Calculated properties

Within PBE, Co4AlSi2P (space group P1) is found to have a mass per unit volume of 6.55 g/cm3, an energy above the lowest-energy combination of other phases of 43 meV atom⁻¹, an atomisation energy per atom of 5.07 eV/atom and a density of states at the Fermi level of 0.17 per eV per atom.

Na3GdBr6 (space group R-3, No. 148) was studied in r2SCAN, where its mass per unit volume equals 3.70 g/cm3, its energy above the lowest-energy combination of other phases equals 12 meV atom⁻¹ and its atomisation energy per atom equals 3.45 eV/atom.

Within PBE, Cs<sub>4</sub>PtCrSe<sub>4</sub> (space group Pmmn, orthorhombic) is found to have a mass per unit volume of 5.36 g/cm3 and an atomisation energy per atom of 3.15 eV/atom.

K4MgZnSi2 (space group C2/m) was studied in r2SCAN, where its mass per unit volume equals 1.94 g/cm3, its energy above the lowest-energy combination of other phases equals 52 meV atom⁻¹ and its atomisation energy per atom equals 2.05 eV/atom.